Pt3Ni5 (R-3m) by r2SCAN => mass per unit volume 14.45 g/cm³, energy relative to competing phases 40 meV atom⁻¹, crystal binding energy relative to isolated atoms 5.11 eV per atom, electronic density of states at the Fermi level N(E_F) 0.96 per eV per atom
BaLaPd4GeSi3 (P4/mbm) by r2SCAN => mass per unit volume 7.16 g/cm³, crystal binding energy relative to isolated atoms 4.83 eV per atom, electronic density of states at the Fermi level N(E_F) 0.397 per eV per atom
CoVTe2 (P-3m1) by r2SCAN => mass per unit volume 7.30 g/cm³, energy relative to competing phases 95 meV atom⁻¹, crystal binding energy relative to isolated atoms 3.79 eV per atom, electronic density of states at the Fermi level N(E_F) 0.55 per eV per atom
chalcopyrite In0.5Ga0.5As by r²SCAN+rVV10 => mass per unit volume 5.52 g/cm³, energy relative to competing phases 8 meV atom⁻¹, crystal binding energy relative to isolated atoms 3.34 eV per atom
InAuHf (F-43m) by r2SCAN => mass per unit volume 12.31 g/cm³, energy relative to competing phases -56 meV atom⁻¹, crystal binding energy relative to isolated atoms 4.59 eV per atom
ordered Ba0.25Sr0.75Al2 (Pmm2) by r2SCAN => mass per unit volume 3.32 g/cm³, energy relative to competing phases 9 meV atom⁻¹, crystal binding energy relative to isolated atoms 3.30 eV per atom, electronic density of states at the Fermi level N(E_F) 0.14 per eV per atom
Ba2BO3Br (P-3m1) by r²SCAN+rVV10 => mass per unit volume 4.77 g/cm³, energy relative to competing phases -15 meV atom⁻¹, crystal binding energy relative to isolated atoms 5.97 eV per atom
BiKSe2 (C2/c) by r²SCAN+rVV10 => mass per unit volume 5.63 g/cm³, energy relative to competing phases 37 meV atom⁻¹, crystal binding energy relative to isolated atoms 3.11 eV per atom
W3SeF16 (P-1) by r²SCAN+rVV10 => mass per unit volume 5.09 g/cm³, energy relative to competing phases 28 meV atom⁻¹, crystal binding energy relative to isolated atoms 4.79 eV per atom
Hf2MgN2 (P-3m1) by r2SCAN => mass per unit volume 9.81 g/cm³, crystal binding energy relative to isolated atoms 6.22 eV per atom, electronic density of states at the Fermi level N(E_F) 0.259 per eV per atom
MoNb4Ge5Sb5 (P4/nmm) by r2SCAN => mass per unit volume 8.41 g/cm³, energy relative to competing phases 24 meV atom⁻¹, crystal binding energy relative to isolated atoms 4.52 eV per atom, electronic density of states at the Fermi level N(E_F) 0.21 per eV per atom
W3Se5S (Cmc21) by r2SCAN => mass per unit volume 8.46 g/cm³, energy relative to competing phases 1 meV atom⁻¹, crystal binding energy relative to isolated atoms 5.05 eV per atom